Li3Ba2NbN4 (C2/c), neutral missing barium atom, 60-atom cell, from the pure elements / AM05 (remark: doubtful: it includes the strain energy of another functional's geometry) / defect formation enthalpy ΔH_f 4.39 eV
Co3Sn2S2 (R-3m), neutral missing sulfur atom, 28-atom cell, from the pure elements / MS2 (remark: doubtful: it includes the strain energy of another functional's geometry) / defect formation enthalpy ΔH_f 1.00 eV
Sr6RhPt (P-31c), neutral Pt vacancy, 32-atom cell, from the pure elements / DFT (PBEsol) / defect formation enthalpy ΔH_f 1.59 eV
Li2ScMnS4 (P2/m), neutral copper interstitial defect, 32-atom cell, from the pure elements / PET-OMat-S (machine-learned potential) / defect formation enthalpy ΔH_f 0.40 eV
Ba3Sc2TaO9 (P-3m1), neutral antisite tantalum on the scandium sublattice, 30-atom cell, from the pure elements / HSE06 hybrid DFT (remark: doubtful: it includes the strain energy of another functional's geometry) / defect formation enthalpy ΔH_f -5.22 eV
Zr2TaC2 (C2/c), neutral missing carbon atom, 30-atom cell, from the pure elements / DFT (PBEsol) / defect formation enthalpy ΔH_f 2.52 eV
WMo2S6 (Cm), neutral missing sulfur atom (site 2 of 4), 36-atom cell, from the pure elements / PET-OMat-S (machine-learned potential) (remark: doubtful: it includes the strain energy of another functional's geometry) / defect formation enthalpy ΔH_f 2.76 eV
Y2RhPt5 (Pbam), neutral H interstitial, 32-atom cell, from the pure elements / DFT (PBEsol) / defect formation enthalpy ΔH_f -0.31 eV
RuCoPbO6 (P312), neutral missing oxygen atom, 27-atom cell, from the pure elements / DFT (PBEsol) (remark: doubtful) / defect formation enthalpy ΔH_f 2.29 eV
Sc3ZnO (P63/m), neutral C interstitial, 30-atom cell, from the pure elements / HSE06 hybrid DFT (remark: doubtful: it includes the strain energy of another functional's geometry) / defect formation enthalpy ΔH_f -0.38 eV
La5Pd2Au (I4/mcm), neutral missing palladium atom, 32-atom cell, from the pure elements / vdW-DF-cx (remark: doubtful: it includes the strain energy of another functional's geometry) / defect formation enthalpy ΔH_f 2.49 eV
Pd7Al (Fm-3m), neutral missing palladium atom (next to 12 Pd), 32-atom cell, Al-rich / MACE-MPA-0 (machine-learned potential) / defect formation enthalpy ΔH_f 1.09 eV